Calculated properties

crystal  symmetry  system  theory  remark  defect formation energy [eV]
IrRh3  Pmmm  neutral Ir vacancy, 32-atom cell, Ir-rich  DFT-HSE06  doubtful: it includes the strain energy of another functional's geometry  2.00
In₄Al₃As₄Sb₃  #8  neutral indium vacancy (next to 3 As and 1 Sb), pure-element reservoirs, 42-atom supercell  rMS-RPBEl  doubtful: it includes the strain energy of another functional's geometry  1.34
Ca2PdCu4Ge3  P-4m2  neutral Ca vacancy, 30-atom cell, from the pure elements  DFT-PBEsol  doubtful  3.59
Pt₂AuCu₉  #123  neutral copper vacancy (site 2 of 4), pure-element reservoirs, 48-atom supercell  MACE-MPA-0 (machine-learned potential)  -  1.18